Computed values

formula & space group & case & functional & result \\
\hline
Sc4Os3Ru3Co2 & R-3m & 1 + 1 superlattice & LDA (VWN) & magnetic moment 0.06 μB per atom \\
Nb$_6$AlSb & F4$_1$32 & SL with (m, n) = (2, 2) & SevenNet-0 (machine-learned potential) & bulk modulus 181 GPa \\
NbMo$_2$Ru$_3$ & P-6m2 & - & PBEsol+DMFT & maximum dynamically screened moment of a d shell in the paramagnetic state 0.102 μB; instantaneous d-shell moment (maximum over sites) 1.771 μB; quasiparticle mass renormalisation 1.144 \\
AgNi & Cmmm & - & WC & formation energy from the elements 0.20 eV per atom \\